Simulation summary

## V3Ta2NbC6 in P4mm, neutral Ta vacancy (site 2 of 2), 48-atom cell
optPBE-vdW results
density of states N(E) averaged over approximately E_F ± 0.4 eV: 0.481 states/eV per atom

## monoclinic Be2HgZnSe4 in Cm, As-for-Se substitution (next to 3 Be and 1 Zn), with 6.25% arsenic
r²SCAN-L results
calculated largest energy gap near the Fermi level: 1.364 eV
calculated occupied-unoccupied gap: 0.000 eV

## orthorhombic TaCo6Al5 in Cmmm
GGA-PBEsol results
net magnetic moment μ: 0.17 μB per atom

## Fe6Co in R-3m
GGA-PBEsol results
bulk modulus K: 209 GPa

## hexagonal Hf4CuGaC2 in P-6m2
LDA results
density of states N(E) averaged over approximately E_F ± 0.4 eV: 0.505 states/eV per atom

## trigonal CsInVCl6 in P312, (11-20) slab, thickness t = 9.8 Å
GGA-PBEsol results
remark: not the ground state; doubtful: the cells may differ in a second way, such as a distortion that only some of them made, so their differences needn't come from the stated change
net magnetic moment μ: 0.26 μB per atom

## monoclinic RbSbO2 in C2/c, (001) slab, thickness t = 4.7 Å
HSE12s+SOC results
electron affinity (EA): 1.52 eV

## tetragonal Ti4MoC4 in I4/m
AM05 results
remark: doubtful: it includes the strain energy of another functional's geometry
enthalpy of formation: -0.74 eV/atom

## tetragonal ScSbTe in I4/mmm, (100) slab, thickness t = 4.1 Å
HSE06 results
remark: doubtful: it includes the strain energy of another functional's geometry
surface energy: 0.26 J/m²

## scheelite SrWO4, (101) slab, thickness t = 14.8 Å
GGA-PBEsol results
ionisation energy: 5.84 eV

## monoclinic BaCdSbBr in C2/m
GGA-PBEsol results
lattice parameter along the a axis: 8.437 Å
b-axis lattice constant: 4.867 Å
c: 13.38 Å
volumetric mass density: 5.597 g/cc
average nearest-neighbor distance: 3.034 Å
average distance d_avg from Ba to the 6 nearest atoms: 3.326 Å

## trigonal SrVZnF6 in P312, neutral native vanadium interstitial, relative to the pure elements, supercell of 27 atoms
r²SCAN results
defect formation enthalpy ΔH_f: 2.19 eV

## monoclinic MnPdCo3Ni3 in Pm
optB86b-vdW results
net magnetic moment μ: 1.35 μB per atom

## trigonal VCl3 in P-31m, neutral Cu interstitial, V-rich environment, 24 atoms per supercell
HSE06+D3(BJ) results
remark: doubtful: it includes the strain energy of another functional's geometry
defect formation enthalpy ΔH_f: 0.73 eV

## CoTi2S4 in C2/m, (001) surface, 5.1 Å film
GGA-PBEsol results
E_vac − E_F: 5.01 eV

## triclinic LaZnGa3 in P-1, neutral Zn-site vacancy, 30-atom simulation cell
GGA-PBEsol results
density of states N(E) averaged over approximately E_F ± 0.4 eV: 0.339 states/eV per atom

## rhombohedral Zr3Ti3Ir2 in R32
HSE06 results
remark: doubtful: it includes the strain energy of another functional's geometry
mixing enthalpy with respect to Pm-3n Ti3Ir and Pm-3n Zr3Ir: 36.84 meV atom⁻¹

## trigonal Co5Ag2Cu in P3m1, Au-for-Ag substitution (next to 6 Ag and 6 Co), with 25% gold
GGA-PBEsol results
lattice parameter along the a axis: 2.597 Å
c: 16.85 Å
average nearest-neighbor distance at the 12-coordinate dopant site: 2.669 Å
per-atom volume change ΔV/V_0: 0.510 %

## monoclinic Y5HfN6 in C2/m
GGA-PBEsol results
enthalpy of formation: -1.89 eV/atom

## BaH4O2Br2 in C2/c, (001) surface, 7.6 Å film
r²SCAN+D3(BJ)-ATM results
electron affinity (EA): 1.57 eV

## tetragonal Y4AsSe3 in I4/mmm, Zr-for-Y substitution (next to 2 As and 4 Se), 1-in-16 replacement
r²SCAN results
lattice parameter along the a axis: 5.751 Å
c: 11.54 Å
average nearest-neighbor distance at the 6-coordinate dopant site: 2.837 Å
per-atom volume change ΔV/V_0: -1.004 %

## cubic Cs2GeBr6 in Fm-3m
r²SCAN results
lattice parameter along the a axis: 10.83 Å

## PdAgSn2, (11-20)-oriented slab, roughly 10 Å in thickness, outermost Sn sites occupied by Ga
BEEF-vdW results
density of states N(E) averaged over approximately E_F ± 0.2 eV: 0.480 states/eV per atom

## monoclinic SrAgCrTe3 in P21/m
PET-OMat-S (machine-learned potential) results
remark: without LO-TO splitting
maximum zone-center phonon frequency (no LO-TO splitting): 204 cm^-1

## Cu2Sb2S5, Ti-for-Sb substitution in a sheet, 1-in-8 replacement
GGA-PBEsol results
substitution energy: -3.31 eV

## tetragonal Ca2Pd4Ge3Si in P-4m2
r²SCAN+SOC results
density of states N(E) averaged over approximately E_F ± 0.4 eV: 0.431 states/eV per atom

## monoclinic Pb4SnS3Se2 in Cm
BEEF-vdW results
remark: doubtful
hole eff. mass (directional harmonic avg.): 0.199 mₑ

## monoclinic Ti4MoAl3 in Cm, neutral antisite Mo on the Al sublattice (next to 4 Al, 2 Mo and 6 Ti), 32-atom simulation cell
HSE06 results
density of states N(E) averaged over approximately E_F ± 0.4 eV: 0.570 states/eV per atom

## tetragonal Rb2VCl5Br in I4mm, neutral Br-site vacancy, 36-atom simulation cell
r²SCAN+D3(BJ) results
remark: doubtful: the run may have ended in a false, metastable or unconverged electronic or spin state
density of states N(E) averaged over approximately E_F ± 0.4 eV: 0.271 states/eV per atom
largest local magnetic moment (spin contribution): 1.381 μB

## monoclinic HfTiPt2Se8 in C2, 2D form, 1 layer thick
TASK results
remark: doubtful: the result may have an error that comes from the set-up or the analysis
ionisation energy: 5.73 eV

## tetragonal CsCu4Se3 in P4/mmm, neutral Cs-site vacancy, relative to the pure elements, supercell of 32 atoms
PET-MAD-S 1.6 (machine-learned potential) results
defect formation enthalpy ΔH_f: 2.33 eV

## trigonal B4P3As in P3m1, (11-20) slab, thickness t = 8.1 Å
HSE06 results
electron affinity (EA): 4.26 eV